Simulation summary

1. C₂H₅* on Al-terminated θ-CuAl₂(001), slab area 1.46 × 10⁻¹⁴ cm² per cell: RPBE//rev-vdW-DF2 (remark: not checked against measurements; the surface itself rearranges) average formation energy per adsorbate at a coverage of 10.3 nm⁻², relative to gas-phase CH₄ and H₂ 2.85 eV
2. Me-amd/Ni(111) adlayer system, 0.85 nm² cell, Me-amd: N,N'-dimethylacetamidinate: RPBE//rev-vdW-DF2 (remark: not checked against measurements; at best metastable in rev-vdW-DF2; a forced packing, past saturation) mean formation energy per adsorbate at 4.7 per nm², referenced to CH₄(g), NH₃(g) and H₂(g) 7.67 eV
3. adlayer of NH on the Al-terminated (110) surface of Al₃Ti, slab area 1.4 × 10⁻¹⁴ cm² per cell: optB88-vdW//rev-vdW-DF2 (remark: not checked against measurements) average formation energy per adsorbate at a coverage of 0.7 nm⁻², relative to gas-phase NH₃ and H₂ -1.20 eV, average formation energy per adsorbate at a coverage of 2.1 nm⁻², relative to gas-phase NH₃ and H₂ -1.24 eV, average formation energy per adsorbate at a coverage of 4.3 nm⁻², relative to gas-phase NH₃ and H₂ -1.12 eV, average formation energy per adsorbate at a coverage of 12.9 nm⁻², relative to gas-phase NH₃ and H₂ -0.96 eV
4. adlayer of NH₂ on the Al-terminated (110) surface of Al₃Ta, slab area 1.4 × 10⁻¹⁴ cm² per cell: RPBE//rev-vdW-DF2 (remark: not checked against measurements; the surface itself rearranges) average formation energy per adsorbate at a coverage of 8.6 nm⁻², relative to gas-phase NH₃ and H₂ -0.40 eV, average formation energy per adsorbate at a coverage of 11.5 nm⁻², relative to gas-phase NH₃ and H₂ -0.26 eV, average formation energy per adsorbate at a coverage of 12.9 nm⁻², relative to gas-phase NH₃ and H₂ -0.16 eV
5. CH₃CH(CH₃)O(ads) layer on C49-TiSi₂(021) (Si-term., a < c < b), slab area 1.36 × 10⁻¹⁴ cm² per cell: rev-vdW-DF2 (remark: not checked against measurements) mean formation energy per adsorbate at 5.2 per nm², referenced to CH₄(g), H₂O(g) and H₂(g) 1.08 eV, mean formation energy per adsorbate at 5.9 per nm², referenced to CH₄(g), H₂O(g) and H₂(g) 1.30 eV
6. CHC adlayer/TiSi(210) (Si-terminated, b < c < a), slab area 0.97 × 10⁻¹⁴ cm² per cell: r2SCAN+rVV10//rev-vdW-DF2 (remark: not checked against measurements; the surface itself rearranges; at best metastable in rev-vdW-DF2) average formation energy per adsorbate at a coverage of 10.3 nm⁻², relative to gas-phase CH₄ and H₂ 4.01 eV
7. adlayer of IrCp on Ir(211), slab area 1.09 × 10⁻¹⁴ cm² per cell: rev-vdW-DF2 (remark: not checked against measurements) mean energy of formation per adsorbate from Ir(s), CH₄(g) and H₂(g) at 0.9 per nm² 3.78 eV, mean energy of formation per adsorbate from Ir(s), CH₄(g) and H₂(g) at 1.8 per nm² 3.86 eV, mean energy of formation per adsorbate from Ir(s), CH₄(g) and H₂(g) at 2.7 per nm² 4.07 eV, mean energy of formation per adsorbate from Ir(s), CH₄(g) and H₂(g) at 3.7 per nm² 4.62 eV
8. CH₃O-covered Mo/N-terminated β-Mo₂N(001) surface, slab area 1.08 × 10⁻¹⁴ cm² per cell: optB88-vdW//rev-vdW-DF2 (remark: not checked against measurements) mean formation energy per adsorbate at 0.9 per nm², referenced to CH₄(g), H₂O(g) and H₂(g) -0.16 eV, mean formation energy per adsorbate at 2.8 per nm², referenced to CH₄(g), H₂O(g) and H₂(g) -0.15 eV, mean formation energy per adsorbate at 4.6 per nm², referenced to CH₄(g), H₂O(g) and H₂(g) -0.17 eV, mean formation energy per adsorbate at 5.6 per nm², referenced to CH₄(g), H₂O(g) and H₂(g) -0.18 eV, mean formation energy per adsorbate at 7.4 per nm², referenced to CH₄(g), H₂O(g) and H₂(g) -0.18 eV, mean formation energy per adsorbate at 8.3 per nm², referenced to CH₄(g), H₂O(g) and H₂(g) -0.14 eV
9. CN adsorbed on Al/Ir-terminated IrAl(110), slab area 1.02 × 10⁻¹⁴ cm² per cell: optB88-vdW//rev-vdW-DF2 (remark: not checked against measurements; at best metastable in rev-vdW-DF2; a forced packing, past saturation) mean formation energy per adsorbate at 12.7 per nm², referenced to CH₄(g), NH₃(g) and H₂(g) 3.17 eV
10. surface-bound SiCl on the (110) facet of molybdenum, slab area 1.12 × 10⁻¹⁴ cm² per cell: r2SCAN+rVV10//rev-vdW-DF2 (remark: at best metastable in rev-vdW-DF2) mean formation energy per adsorbate at 0.9 per nm², referenced to SiH₄(g), HCl(g) and H₂(g) -2.59 eV, mean formation energy per adsorbate at 12.5 per nm², referenced to SiH₄(g), HCl(g) and H₂(g) -1.61 eV
11. adlayer of NH₂ on the Si-terminated (111) surface of CoSi₂, slab area 1.12 × 10⁻¹⁴ cm² per cell: rev-vdW-DF2 (remark: not checked against measurements; the surface itself rearranges; at best metastable in rev-vdW-DF2) average formation energy per adsorbate at a coverage of 13.5 nm⁻², relative to gas-phase NH₃ and H₂ -0.30 eV
12. N-adatom-covered hexagonal MoSi₂(10-11) (Si-terminated), slab area 1.07 × 10⁻¹⁴ cm² per cell: r2SCAN+rVV10//rev-vdW-DF2 (remark: not checked against measurements; the surface itself rearranges) adlayer formation energy per adsorbate at 14.1/nm², with gas-phase N₂ as the reference state -1.17 eV